Computed values

1. pristine Ru(0001), surface Ru atom (bonded to 9 Ru, and to Cl and Si of the adsorbate; level with the adsorbate-free surface's top heavy atom) beside reacted SiHCl3 (split into Cl2Si (on Ru), H (on Ru) and Cl (on Ru)), surface coverage 0.99 nm⁻²: r2SCAN+rVV10 (remark: other products may be lower) min. Ru-Ru bond distance 2.59 Å, maximum bond distance r_max(Ru–Ru) 2.77 Å, distance from surface Ru to the bonded Cl atom of the adsorbate 2.52 Å, distance from surface Ru to the bonded Si atom of the adsorbate 2.91 Å